## zinc-blende BAs, Ru interstitial defect (Ru_{i})
hybrid DFT (HSE06) results
Ru–B nearest-neighbour bond length for charge +1: 1.98 angstrom
Ru–B nearest-neighbour bond length for charge 0: 2.14 angstrom
Ru–B nearest-neighbour bond length for charge -1: 2.13 angstrom